Computed values

## bare α-Al2O3(0001), surface O atom (bonded to 3 Al, and to O of the adsorbate; 0.2 Å below the adsorbate-free surface's top heavy atom) beside adsorbed atomic O, coverage 0.73 per nm²
PBEsol ΔSCF on r²SCAN+rVV10 geometries results
remark: less sure, as electrons probably drifted into a level that the hole pulls down
O 1s BE (vs. E_vac of the adsorbate-free surface, one-point calibration to experiment): 537.92 eV
binding energy offset of the oxygen 1s photoemission peak from the substrate's own peak: 2.45 eV